Relaxed structures from a DFT study of Ge at the coincidence interface of Mo(110) with Ru(0001)

They can include metastable forms and reference structures, such as a clean host or a free molecule. Learned potentials proposed many of the starting structures, and made any amorphous part.

A periodic cell (GeMo89Ru64), relaxed in r2SCAN with the first 31 atoms held:
154
Lattice="-5.4571 -7.7175 0 11.8238 -2.5725 0 -0.0549 -0.0776 21.9907" pbc="T T T"
Ru -0.762 -8.306 18.39
Ru -5.352 -7.652 18.4
Ru 6.519 -7.525 18.443
Ru 1.784 -7.045 18.424
Ru 4.373 -6.079 18.427
Ru -0.421 -5.485 18.424
Ru 6.842 -4.699 18.4
Ru 9.372 -3.754 18.443
Ru 4.514 -3.25 18.439
Ru -0.374 -2.723 18.427
Ru 2.247 -1.646 18.439
Ru 4.053 -8.742 18.524
Ru -2.884 -6.584 18.488
Ru 9.046 -6.485 18.524
Ru 7.026 -2.016 18.488
Ru 2.083 -4.283 18.559
Mo -3.232 -7.916 20.695
Mo 2.267 -7.928 20.73
Mo 4.991 -7.882 20.741
Mo 7.729 -7.918 20.704
Mo -0.415 -7.815 20.73
Mo 1.317 -5.367 20.724
Mo 6.768 -5.431 20.709
Mo -1.415 -5.324 20.73
Mo 4.039 -5.251 20.724
Mo 9.545 -5.314 20.741
Mo 0.518 -2.761 20.724
Mo 5.887 -2.788 20.695
Mo 11.262 -2.821 20.709
Mo 3.181 -2.73 20.727
Mo 8.598 -2.744 20.704
Mo 1.386 -9.134 0.948
Mo -2.258 -6.558 0.947
Mo 4.108 -9.14 0.959
Mo 6.836 -9.141 0.953
Mo 0.481 -6.551 0.98
Mo 3.203 -6.554 0.962
Mo 5.93 -6.566 0.964
Mo 8.653 -6.565 0.958
Mo -0.43 -3.984 0.962
Mo 2.297 -3.979 0.97
Mo 5.027 -3.984 0.951
Mo 7.743 -3.995 0.953
Mo 10.473 -3.991 0.965
Mo 1.385 -1.406 0.952
Mo 4.12 -1.403 0.952
Mo -3.175 -7.861 3.183
Mo -0.443 -7.858 3.177
Mo 2.286 -7.864 3.183
Mo 5.012 -7.863 3.187
Mo 7.738 -7.865 3.183
Mo -1.359 -5.287 3.183
Mo 1.375 -5.287 3.18
Mo 4.106 -5.286 3.185
Mo 6.83 -5.293 3.177
Mo 9.558 -5.29 3.187
Mo 0.465 -2.712 3.185
Mo 3.195 -2.712 3.179
Mo 5.922 -2.718 3.182
Mo 8.647 -2.719 3.183
Mo 11.374 -2.719 3.177
Mo 1.366 -9.164 5.407
Mo 4.094 -9.164 5.41
Mo 6.827 -9.172 5.424
Mo -2.277 -6.587 5.404
Mo 0.459 -6.584 5.397
Mo 3.184 -6.587 5.414
Mo 5.91 -6.595 5.416
Mo 8.637 -6.589 5.411
Mo -0.451 -4.015 5.414
Mo 2.273 -4.017 5.403
Mo 5.009 -4.021 5.405
Mo 7.72 -4.014 5.424
Mo 10.456 -4.021 5.415
Mo 1.358 -1.439 5.407
Mo 4.095 -1.443 5.395
Mo -0.462 -7.878 7.586
Mo 2.27 -7.895 7.638
Mo 4.986 -7.891 7.631
Mo 7.723 -7.894 7.639
Mo -1.379 -5.317 7.637
Mo 1.354 -5.32 7.625
Mo 4.083 -5.322 7.646
Mo 6.814 -5.332 7.644
Mo 9.541 -5.324 7.629
Mo 3.162 -2.768 7.595
Mo 0.44 -2.747 7.647
Mo 8.63 -2.746 7.64
Mo 11.344 -2.748 7.646
Mo -3.182 -7.91 7.656
Mo 5.881 -2.742 7.658
Ge 4.104 -1.434 9.674
Mo 0.398 -6.674 9.839
Mo 6.806 -9.217 9.853
Mo 4.084 -9.131 9.877
Mo 5.896 -6.715 9.864
Mo -2.358 -6.61 9.884
Mo 3.144 -6.552 9.866
Mo 8.674 -6.589 9.872
Mo 4.982 -4.056 9.881
Mo 7.689 -4.051 9.854
Mo 10.349 -4.082 9.867
Mo -0.406 -4.049 9.865
Mo 2.254 -4.046 9.892
Mo 1.336 -1.478 9.878
Mo 6.835 -1.53 9.882
Ru 1.16 -5.585 12.026
Ru -3.875 -7.828 12.118
Ru 8.09 -7.757 12.054
Ru 3.654 -4.577 12.125
Ru 6.178 -3.361 12.116
Ru 1.277 -2.899 12.122
Ru 8.626 -2.347 12.058
Ru 3.822 -1.816 12.09
Ru 5.666 -8.844 12.163
Ru 0.848 -8.263 12.153
Ru 3.433 -7.317 12.175
Ru -1.259 -6.768 12.153
Ru 5.888 -5.977 12.186
Ru 8.408 -4.998 12.163
Ru -1.232 -4.014 12.172
Ru -0.79 -1.253 12.19
Ru -0.719 -8.243 14.22
Ru 1.82 -7.056 14.231
Ru -0.446 -5.453 14.231
Ru 4.537 -3.236 14.214
Ru 2.248 -1.618 14.213
Ru 6.392 -10.245 14.262
Ru 4.072 -8.73 14.29
Ru 6.571 -7.53 14.253
Ru -2.933 -6.574 14.252
Ru 9.049 -6.461 14.29
Ru 4.309 -5.975 14.256
Ru 6.848 -4.78 14.26
Ru 2.054 -4.323 14.259
Ru 9.346 -3.705 14.253
Ru -0.256 -2.745 14.257
Ru 7.05 -2.057 14.253
Ru 5.651 -8.831 16.344
Ru 0.876 -8.348 16.327
Ru -3.819 -7.887 16.298
Ru 8.146 -7.749 16.328
Ru -1.349 -6.774 16.326
Ru 5.92 -6.078 16.34
Ru 1.149 -5.602 16.29
Ru 8.427 -5.007 16.345
Ru 3.633 -4.542 16.33
Ru 6.109 -3.331 16.295
Ru 1.32 -2.907 16.329
Ru 8.615 -2.293 16.329
Ru 3.814 -1.832 16.304
Ru -0.892 -1.262 16.34
Ru 3.374 -7.276 16.353
Ru -1.172 -4.061 16.352

A periodic cell (GeMo89Ru64), relaxed in r2SCAN with the first 31 atoms held:
154
Lattice="-5.4571 -7.7175 0 11.8238 -2.5725 0 -0.0549 -0.0776 21.9907" pbc="T T T"
Ru -0.762 -8.306 18.39
Ru -5.352 -7.652 18.4
Ru 6.519 -7.525 18.443
Ru 1.784 -7.045 18.424
Ru 4.373 -6.079 18.427
Ru -0.421 -5.485 18.424
Ru 6.842 -4.699 18.4
Ru 9.372 -3.754 18.443
Ru 4.514 -3.25 18.439
Ru -0.374 -2.723 18.427
Ru 2.247 -1.646 18.439
Ru 4.053 -8.742 18.524
Ru -2.884 -6.584 18.488
Ru 9.046 -6.485 18.524
Ru 7.026 -2.016 18.488
Ru 2.083 -4.283 18.559
Mo -3.232 -7.916 20.695
Mo 2.267 -7.928 20.73
Mo 4.991 -7.882 20.741
Mo 7.729 -7.918 20.704
Mo -0.415 -7.815 20.73
Mo 1.317 -5.367 20.724
Mo 6.768 -5.431 20.709
Mo -1.415 -5.324 20.73
Mo 4.039 -5.251 20.724
Mo 9.545 -5.314 20.741
Mo 0.518 -2.761 20.724
Mo 5.887 -2.788 20.695
Mo 11.262 -2.821 20.709
Mo 3.181 -2.73 20.727
Mo 8.598 -2.744 20.704
Mo 1.41 -9.117 0.949
Mo -2.23 -6.543 0.945
Mo 4.133 -9.122 0.958
Mo 6.861 -9.124 0.952
Mo 0.506 -6.536 0.981
Mo 3.225 -6.536 0.965
Mo 5.951 -6.546 0.961
Mo 8.678 -6.548 0.958
Mo -0.402 -3.97 0.963
Mo 2.323 -3.963 0.969
Mo 5.052 -3.967 0.953
Mo 7.767 -3.977 0.952
Mo 10.499 -3.974 0.965
Mo 1.412 -1.391 0.951
Mo 4.145 -1.387 0.953
Mo -3.123 -7.829 3.183
Mo -0.392 -7.826 3.183
Mo 2.333 -7.828 3.186
Mo 5.058 -7.828 3.185
Mo 7.787 -7.83 3.171
Mo -1.306 -5.253 3.184
Mo 1.427 -5.253 3.189
Mo 4.152 -5.252 3.188
Mo 6.876 -5.257 3.178
Mo 9.607 -5.256 3.181
Mo 0.519 -2.681 3.182
Mo 3.246 -2.679 3.183
Mo 5.97 -2.681 3.186
Mo 8.693 -2.683 3.18
Mo 11.425 -2.686 3.172
Mo 1.447 -9.118 5.426
Mo 4.162 -9.109 5.405
Mo 6.896 -9.109 5.397
Mo -2.2 -6.54 5.407
Mo 0.532 -6.54 5.417
Mo 3.259 -6.536 5.42
Mo 5.982 -6.539 5.413
Mo 8.708 -6.543 5.395
Mo -0.374 -3.97 5.407
Mo 2.345 -3.959 5.429
Mo 5.077 -3.967 5.415
Mo 7.799 -3.964 5.409
Mo 10.531 -3.969 5.388
Mo 1.442 -1.396 5.405
Mo 4.17 -1.392 5.42
Mo -3.088 -7.823 7.639
Mo -0.368 -7.819 7.624
Mo 5.083 -7.823 7.637
Mo 7.823 -7.823 7.62
Mo 1.458 -5.251 7.643
Mo 6.905 -5.256 7.64
Mo 9.63 -5.272 7.584
Mo -1.278 -5.246 7.634
Mo 0.534 -2.666 7.649
Mo 11.465 -2.658 7.588
Mo 2.366 -7.822 7.652
Mo 4.182 -5.251 7.653
Mo 3.283 -2.675 7.651
Mo 5.993 -2.677 7.652
Mo 8.749 -2.694 7.659
Ge 10.535 -3.983 9.665
Mo 6.911 -9.13 9.839
Mo 0.513 -6.574 9.837
Mo 1.48 -9.155 9.875
Mo 4.182 -9.085 9.897
Mo 6.047 -6.633 9.854
Mo -2.244 -6.52 9.863
Mo 3.301 -6.476 9.889
Mo 8.773 -6.491 9.872
Mo 2.351 -3.963 9.892
Mo 5.075 -3.999 9.887
Mo 7.81 -3.958 9.859
Mo -0.303 -3.949 9.876
Mo 1.478 -1.418 9.873
Mo 4.247 -1.304 9.863
Ru 8.066 -7.752 12.023
Ru 5.655 -8.84 12.141
Ru -3.904 -7.828 12.104
Ru 1.127 -5.589 12.062
Ru 3.613 -4.574 12.143
Ru 6.157 -3.366 12.114
Ru 1.256 -2.911 12.126
Ru 8.562 -2.321 12.087
Ru -0.914 -1.304 12.115
Ru 0.794 -8.312 12.152
Ru 3.335 -7.353 12.181
Ru -1.316 -6.828 12.153
Ru 5.788 -6.009 12.192
Ru 8.337 -5.008 12.163
Ru -1.266 -4.104 12.16
Ru 3.711 -1.921 12.152
Ru 6.345 -10.279 14.206
Ru -0.757 -8.271 14.239
Ru 6.544 -7.542 14.244
Ru 1.769 -7.065 14.241
Ru -2.96 -6.588 14.24
Ru -0.472 -5.48 14.232
Ru 9.308 -3.72 14.23
Ru -0.302 -2.761 14.22
Ru 2.186 -1.618 14.247
Ru 4.056 -8.734 14.29
Ru 9.028 -6.47 14.287
Ru 4.26 -6.001 14.267
Ru 6.808 -4.805 14.255
Ru 2.026 -4.324 14.267
Ru 4.526 -3.268 14.253
Ru 7.021 -2.06 14.253
Ru 5.645 -8.848 16.333
Ru 0.856 -8.359 16.335
Ru -3.855 -7.879 16.294
Ru 8.13 -7.754 16.319
Ru -1.373 -6.783 16.33
Ru 5.901 -6.092 16.342
Ru 1.13 -5.605 16.299
Ru 8.413 -5.01 16.34
Ru 3.612 -4.557 16.341
Ru -1.186 -4.064 16.342
Ru 10.911 -3.843 16.332
Ru 6.107 -3.342 16.303
Ru 1.287 -2.915 16.329
Ru 8.605 -2.304 16.32
Ru 3.791 -1.84 16.309
Ru 3.357 -7.288 16.355

A periodic cell (GeMo89Ru64), relaxed in r2SCAN with the first 31 atoms held:
154
Lattice="-5.4571 -7.7175 0 11.8238 -2.5725 0 -0.0549 -0.0776 21.9907" pbc="T T T"
Ru -0.762 -8.306 18.39
Ru -5.352 -7.652 18.4
Ru 6.519 -7.525 18.443
Ru 1.784 -7.045 18.424
Ru 4.373 -6.079 18.427
Ru -0.421 -5.485 18.424
Ru 6.842 -4.699 18.4
Ru 9.372 -3.754 18.443
Ru 4.514 -3.25 18.439
Ru -0.374 -2.723 18.427
Ru 2.247 -1.646 18.439
Ru 4.053 -8.742 18.524
Ru -2.884 -6.584 18.488
Ru 9.046 -6.485 18.524
Ru 7.026 -2.016 18.488
Ru 2.083 -4.283 18.559
Mo -3.232 -7.916 20.695
Mo 2.267 -7.928 20.73
Mo 4.991 -7.882 20.741
Mo 7.729 -7.918 20.704
Mo -0.415 -7.815 20.73
Mo 1.317 -5.367 20.724
Mo 6.768 -5.431 20.709
Mo -1.415 -5.324 20.73
Mo 4.039 -5.251 20.724
Mo 9.545 -5.314 20.741
Mo 0.518 -2.761 20.724
Mo 5.887 -2.788 20.695
Mo 11.262 -2.821 20.709
Mo 3.181 -2.73 20.727
Mo 8.598 -2.744 20.704
Mo 1.389 -9.119 0.949
Mo 6.837 -9.125 0.949
Mo -2.255 -6.545 0.949
Mo 4.125 -1.392 0.949
Mo 4.112 -9.126 0.959
Mo 5.932 -6.551 0.965
Mo 0.483 -6.539 0.978
Mo 3.203 -6.538 0.965
Mo 8.656 -6.55 0.956
Mo -0.425 -3.972 0.965
Mo 2.301 -3.966 0.97
Mo 5.029 -3.969 0.953
Mo 7.745 -3.98 0.952
Mo 10.477 -3.978 0.963
Mo 1.389 -1.393 0.953
Mo -3.165 -7.834 3.177
Mo -0.437 -7.829 3.183
Mo 2.292 -7.834 3.184
Mo 5.014 -7.833 3.186
Mo 7.746 -7.837 3.181
Mo -1.35 -5.258 3.181
Mo 1.384 -5.26 3.188
Mo 4.11 -5.257 3.186
Mo 6.835 -5.264 3.176
Mo 9.564 -5.261 3.182
Mo 0.474 -2.684 3.185
Mo 3.201 -2.684 3.184
Mo 5.927 -2.688 3.186
Mo 8.653 -2.691 3.181
Mo 11.383 -2.693 3.178
Mo 1.374 -9.121 5.411
Mo 4.101 -9.12 5.408
Mo 6.831 -9.126 5.408
Mo -2.266 -6.553 5.402
Mo 5.917 -6.551 5.41
Mo 0.468 -6.548 5.409
Mo 3.185 -6.538 5.429
Mo 8.646 -6.548 5.403
Mo -0.441 -3.974 5.398
Mo 2.289 -3.973 5.42
Mo 5.013 -3.976 5.41
Mo 7.742 -3.981 5.417
Mo 10.465 -3.977 5.408
Mo 1.377 -1.4 5.406
Mo 4.105 -1.4 5.419
Mo -3.179 -7.841 7.641
Mo -0.446 -7.833 7.623
Mo 2.288 -7.836 7.64
Mo 5.004 -7.842 7.628
Mo 7.729 -7.848 7.623
Mo -1.368 -5.279 7.609
Mo 6.811 -5.271 7.633
Mo 9.558 -5.284 7.625
Mo 0.461 -2.667 7.618
Mo 3.199 -2.685 7.648
Mo 8.637 -2.687 7.631
Mo 11.363 -2.697 7.633
Mo 4.107 -5.264 7.651
Mo 1.347 -5.241 7.66
Mo 5.915 -2.688 7.65
Mo 6.823 -9.164 9.846
Mo 0.443 -6.594 9.846
Mo 8.649 -6.533 9.832
Ge -0.404 -3.965 9.751
Mo 7.716 -4.005 9.84
Mo 1.39 -9.175 9.87
Mo 4.112 -9.093 9.868
Mo 5.937 -6.661 9.865
Mo -2.333 -6.547 9.874
Mo 3.176 -6.489 9.87
Mo 2.303 -3.987 9.886
Mo 4.987 -3.978 9.894
Mo 10.349 -3.996 9.862
Mo 1.356 -1.452 9.89
Mo 4.154 -1.308 9.856
Ru 8.089 -7.758 12.033
Ru 8.633 -2.362 12.04
Ru -3.864 -7.843 12.114
Ru -1.287 -6.835 12.143
Ru 1.186 -5.635 12.074
Ru 3.643 -4.592 12.137
Ru -1.196 -4.051 12.096
Ru 6.187 -3.369 12.111
Ru 1.29 -2.9 12.137
Ru 5.675 -8.864 12.158
Ru 0.824 -8.306 12.155
Ru 3.406 -7.351 12.162
Ru 5.873 -5.997 12.194
Ru 8.4 -5.009 12.15
Ru 3.779 -1.926 12.167
Ru -0.787 -1.272 12.197
Ru -0.727 -8.268 14.235
Ru 6.573 -7.542 14.246
Ru 1.81 -7.071 14.23
Ru -2.928 -6.586 14.239
Ru -0.445 -5.473 14.207
Ru -0.269 -2.771 14.243
Ru 7.053 -2.068 14.249
Ru 2.222 -1.635 14.245
Ru 6.387 -10.258 14.26
Ru 4.076 -8.744 14.287
Ru 4.304 -6.001 14.262
Ru 6.85 -4.799 14.257
Ru 2.054 -4.336 14.272
Ru -2.75 -3.906 14.251
Ru 9.347 -3.719 14.25
Ru 4.556 -3.279 14.259
Ru 5.654 -8.838 16.344
Ru 0.875 -8.36 16.33
Ru -3.823 -7.883 16.3
Ru 8.151 -7.749 16.313
Ru -1.351 -6.778 16.321
Ru 5.921 -6.089 16.341
Ru 1.142 -5.613 16.292
Ru 8.431 -5.022 16.334
Ru 3.628 -4.562 16.339
Ru -1.172 -4.074 16.346
Ru 6.125 -3.341 16.304
Ru 1.307 -2.921 16.334
Ru 8.619 -2.303 16.325
Ru 3.811 -1.844 16.312
Ru -0.892 -1.273 16.337
Ru 3.373 -7.29 16.351

A periodic cell (GeMo89Ru64), relaxed in r2SCAN with the first 31 atoms held:
154
Lattice="-5.4571 -7.7175 0 11.8238 -2.5725 0 -0.0549 -0.0776 21.9907" pbc="T T T"
Ru -0.762 -8.306 18.39
Ru -5.352 -7.652 18.4
Ru 6.519 -7.525 18.443
Ru 1.784 -7.045 18.424
Ru 4.373 -6.079 18.427
Ru -0.421 -5.485 18.424
Ru 6.842 -4.699 18.4
Ru 9.372 -3.754 18.443
Ru 4.514 -3.25 18.439
Ru -0.374 -2.723 18.427
Ru 2.247 -1.646 18.439
Ru 4.053 -8.742 18.524
Ru -2.884 -6.584 18.488
Ru 9.046 -6.485 18.524
Ru 7.026 -2.016 18.488
Ru 2.083 -4.283 18.559
Mo -3.232 -7.916 20.695
Mo 2.267 -7.928 20.73
Mo 4.991 -7.882 20.741
Mo 7.729 -7.918 20.704
Mo -0.415 -7.815 20.73
Mo 1.317 -5.367 20.724
Mo 6.768 -5.431 20.709
Mo -1.415 -5.324 20.73
Mo 4.039 -5.251 20.724
Mo 9.545 -5.314 20.741
Mo 0.518 -2.761 20.724
Mo 5.887 -2.788 20.695
Mo 11.262 -2.821 20.709
Mo 3.181 -2.73 20.727
Mo 8.598 -2.744 20.704
Mo 1.398 -9.114 0.949
Mo -2.245 -6.538 0.948
Mo 5.043 -3.966 0.949
Mo 1.396 -1.385 0.95
Mo 4.122 -9.12 0.958
Mo 6.85 -9.122 0.954
Mo 0.493 -6.533 0.983
Mo 3.213 -6.532 0.965
Mo 5.942 -6.546 0.967
Mo 8.667 -6.545 0.958
Mo -0.415 -3.966 0.964
Mo 2.31 -3.959 0.971
Mo 7.756 -3.975 0.954
Mo 10.488 -3.972 0.966
Mo 4.132 -1.385 0.954
Mo -3.144 -7.823 3.188
Mo -0.415 -7.815 3.181
Mo 2.312 -7.823 3.182
Mo 5.034 -7.823 3.186
Mo 7.766 -7.826 3.183
Mo 6.856 -5.254 3.179
Mo 9.586 -5.252 3.186
Mo -1.332 -5.247 3.182
Mo 1.403 -5.245 3.19
Mo 4.129 -5.244 3.189
Mo 0.495 -2.675 3.191
Mo 3.224 -2.67 3.176
Mo 5.946 -2.674 3.188
Mo 8.673 -2.679 3.182
Mo 11.399 -2.68 3.179
Mo 1.404 -9.105 5.409
Mo 4.122 -9.097 5.419
Mo 6.859 -9.108 5.408
Mo -2.234 -6.531 5.411
Mo 0.496 -6.528 5.402
Mo 3.225 -6.527 5.417
Mo 5.95 -6.534 5.412
Mo 8.69 -6.539 5.42
Mo -0.413 -3.954 5.414
Mo 2.317 -3.955 5.423
Mo 5.041 -3.959 5.412
Mo 7.767 -3.961 5.408
Mo 10.496 -3.961 5.414
Mo 1.403 -1.385 5.412
Mo 4.129 -1.388 5.414
Mo -3.146 -7.813 7.644
Mo -0.408 -7.816 7.605
Mo 5.047 -7.82 7.625
Mo 7.767 -7.818 7.628
Mo 6.86 -5.252 7.634
Mo 1.421 -5.215 7.628
Mo 9.586 -5.243 7.622
Mo 5.955 -2.67 7.644
Mo 8.68 -2.675 7.63
Mo 11.402 -2.676 7.636
Mo 3.24 -2.647 7.646
Mo 2.302 -7.788 7.666
Mo -1.293 -5.245 7.666
Mo 4.147 -5.237 7.652
Mo 0.499 -2.657 7.652
Mo 6.853 -9.133 9.845
Ge 0.444 -6.604 9.817
Mo 7.747 -3.974 9.842
Mo 1.44 -9.188 9.863
Mo 4.136 -9.054 9.867
Mo 5.975 -6.623 9.866
Mo -2.324 -6.525 9.858
Mo 3.246 -6.455 9.855
Mo 8.724 -6.509 9.867
Mo 5.028 -3.969 9.89
Mo 10.407 -3.975 9.867
Mo -0.351 -3.912 9.853
Mo 2.33 -3.936 9.885
Mo 1.4 -1.401 9.89
Mo 4.221 -1.256 9.873
Ru 8.08 -7.769 12.025
Ru 1.149 -5.599 11.976
Ru 8.619 -2.362 12.026
Ru 0.825 -8.345 12.148
Ru -3.894 -7.846 12.12
Ru -1.329 -6.82 12.146
Ru 3.638 -4.609 12.13
Ru 6.169 -3.387 12.119
Ru 1.252 -2.924 12.128
Ru 3.735 -1.94 12.147
Ru 5.664 -8.88 12.157
Ru 3.388 -7.348 12.166
Ru 5.849 -6.011 12.204
Ru 8.373 -5.011 12.156
Ru -1.244 -4.072 12.164
Ru -0.808 -1.301 12.205
Ru -0.74 -8.274 14.225
Ru 6.558 -7.552 14.248
Ru 1.789 -7.071 14.214
Ru -2.935 -6.593 14.229
Ru -0.45 -5.487 14.214
Ru 2.033 -4.351 14.241
Ru 9.33 -3.724 14.249
Ru 4.535 -3.283 14.25
Ru 7.034 -2.066 14.23
Ru 2.205 -1.635 14.249
Ru 6.376 -10.267 14.267
Ru 4.067 -8.747 14.284
Ru 9.036 -6.471 14.283
Ru 4.288 -6.008 14.268
Ru 6.833 -4.804 14.266
Ru -0.279 -2.776 14.267
Ru 5.644 -8.84 16.344
Ru 0.867 -8.359 16.326
Ru -3.828 -7.884 16.302
Ru 8.139 -7.761 16.319
Ru 3.36 -7.291 16.345
Ru -1.357 -6.787 16.325
Ru 5.912 -6.094 16.343
Ru 1.138 -5.617 16.285
Ru 8.421 -5.018 16.345
Ru 3.615 -4.562 16.334
Ru -1.181 -4.079 16.344
Ru 10.92 -3.847 16.343
Ru 6.114 -3.339 16.301
Ru 1.307 -2.93 16.333
Ru 8.606 -2.305 16.32
Ru 3.807 -1.842 16.303

A periodic cell (GeMo89Ru64), relaxed in r2SCAN with the first 31 atoms held:
154
Lattice="-5.4571 -7.7175 0 11.8238 -2.5725 0 -0.0549 -0.0776 21.9907" pbc="T T T"
Ru -0.762 -8.306 18.39
Ru -5.352 -7.652 18.4
Ru 6.519 -7.525 18.443
Ru 1.784 -7.045 18.424
Ru 4.373 -6.079 18.427
Ru -0.421 -5.485 18.424
Ru 6.842 -4.699 18.4
Ru 9.372 -3.754 18.443
Ru 4.514 -3.25 18.439
Ru -0.374 -2.723 18.427
Ru 2.247 -1.646 18.439
Ru 4.053 -8.742 18.524
Ru -2.884 -6.584 18.488
Ru 9.046 -6.485 18.524
Ru 7.026 -2.016 18.488
Ru 2.083 -4.283 18.559
Mo -3.232 -7.916 20.695
Mo 2.267 -7.928 20.73
Mo 4.991 -7.882 20.741
Mo 7.729 -7.918 20.704
Mo -0.415 -7.815 20.73
Mo 1.317 -5.367 20.724
Mo 6.768 -5.431 20.709
Mo -1.415 -5.324 20.73
Mo 4.039 -5.251 20.724
Mo 9.545 -5.314 20.741
Mo 0.518 -2.761 20.724
Mo 5.887 -2.788 20.695
Mo 11.262 -2.821 20.709
Mo 3.181 -2.73 20.727
Mo 8.598 -2.744 20.704
Mo 1.4 -9.119 0.948
Mo 4.123 -9.124 0.959
Mo 6.85 -9.126 0.952
Mo 5.943 -6.55 0.965
Mo -2.245 -6.542 0.95
Mo 0.494 -6.537 0.979
Mo 3.214 -6.537 0.966
Mo 8.667 -6.548 0.959
Mo -0.414 -3.969 0.965
Mo 2.313 -3.965 0.966
Mo 5.039 -3.968 0.952
Mo 7.756 -3.98 0.953
Mo 10.485 -3.973 0.961
Mo 1.399 -1.392 0.953
Mo 4.133 -1.388 0.951
Mo -3.146 -7.831 3.185
Mo -0.415 -7.828 3.178
Mo 2.311 -7.831 3.182
Mo 5.038 -7.832 3.186
Mo 7.764 -7.833 3.182
Mo -1.33 -5.257 3.183
Mo 1.401 -5.254 3.189
Mo 4.134 -5.257 3.186
Mo 6.854 -5.262 3.178
Mo 9.587 -5.262 3.186
Mo 0.492 -2.682 3.177
Mo 3.221 -2.679 3.185
Mo 5.947 -2.685 3.183
Mo 8.672 -2.688 3.182
Mo 11.405 -2.691 3.179
Mo 1.4 -9.114 5.415
Mo 4.134 -9.117 5.403
Mo 6.861 -9.119 5.414
Mo 5.959 -6.553 5.426
Mo -2.232 -6.545 5.397
Mo 0.498 -6.542 5.406
Mo 3.227 -6.54 5.414
Mo 8.678 -6.544 5.408
Mo -0.41 -3.966 5.414
Mo 2.317 -3.966 5.418
Mo 5.044 -3.974 5.412
Mo 7.767 -3.975 5.407
Mo 10.498 -3.975 5.414
Mo 1.401 -1.398 5.412
Mo 4.137 -1.399 5.412
Mo -3.14 -7.851 7.625
Mo -0.413 -7.818 7.612
Mo 2.334 -7.831 7.63
Mo 5.033 -7.831 7.627
Mo 6.857 -5.267 7.637
Mo 9.586 -5.258 7.623
Mo -1.315 -5.238 7.62
Mo 1.418 -5.247 7.629
Mo 0.498 -2.679 7.646
Mo 3.232 -2.679 7.642
Mo 5.959 -2.695 7.639
Mo 8.677 -2.689 7.634
Mo 11.397 -2.69 7.636
Mo 7.806 -7.856 7.652
Mo 4.137 -5.254 7.652
Mo 6.835 -9.151 9.84
Mo 0.489 -6.581 9.8
Ge -2.29 -6.508 9.809
Mo 7.752 -3.982 9.849
Mo 4.215 -1.317 9.832
Mo 1.412 -9.155 9.855
Mo 4.14 -9.081 9.867
Mo 5.986 -6.65 9.853
Mo 3.219 -6.477 9.878
Mo 8.711 -6.493 9.873
Mo 2.305 -3.967 9.893
Mo 5.013 -3.97 9.89
Mo 10.405 -3.986 9.862
Mo -0.359 -3.942 9.87
Mo 1.4 -1.415 9.886
Ru 8.079 -7.78 12.045
Ru 1.149 -5.599 12.039
Ru 8.625 -2.366 12.027
Ru 0.798 -8.296 12.128
Ru -3.908 -7.826 12.121
Ru -1.34 -6.801 12.099
Ru 3.634 -4.586 12.135
Ru 6.174 -3.364 12.111
Ru 1.266 -2.915 12.146
Ru 3.736 -1.923 12.144
Ru 5.668 -8.872 12.155
Ru 3.372 -7.349 12.167
Ru 5.84 -5.993 12.178
Ru 8.382 -4.998 12.166
Ru -1.24 -4.05 12.163
Ru -0.823 -1.292 12.209
Ru -0.749 -8.255 14.204
Ru 6.563 -7.536 14.232
Ru 1.789 -7.069 14.225
Ru -2.943 -6.585 14.238
Ru -0.459 -5.487 14.207
Ru 4.542 -3.269 14.246
Ru 7.038 -2.058 14.237
Ru 6.378 -10.26 14.264
Ru 4.064 -8.74 14.286
Ru 9.039 -6.466 14.289
Ru 4.288 -5.999 14.26
Ru 6.829 -4.796 14.258
Ru 2.044 -4.337 14.265
Ru 9.331 -3.715 14.254
Ru -0.277 -2.771 14.265
Ru 2.212 -1.622 14.255
Ru 5.646 -8.835 16.337
Ru 0.862 -8.358 16.324
Ru -3.83 -7.878 16.305
Ru 8.141 -7.756 16.318
Ru -1.361 -6.782 16.324
Ru 5.911 -6.091 16.341
Ru 1.132 -5.61 16.288
Ru 8.419 -5.013 16.344
Ru 3.621 -4.557 16.336
Ru -1.181 -4.075 16.344
Ru 10.922 -3.842 16.346
Ru 6.115 -3.335 16.299
Ru 1.307 -2.923 16.338
Ru 8.607 -2.298 16.322
Ru 3.809 -1.837 16.3
Ru 3.364 -7.287 16.35
